Ta3Nb2VN3 (Cm) by DFT-r2SCAN → mean Nb–neighbor distance (3 nearest neighbors) 2.173 Å, mean V–neighbor distance (3 nearest neighbors) 2.068 Å
Al2 C6 Mo2 Nb1 Ta3 (Pm) by DFT-r2SCAN → mean Nb–neighbor distance (3 nearest neighbors) 2.164 Å, mean Ta–neighbor distance (3 nearest neighbors) 2.194 Å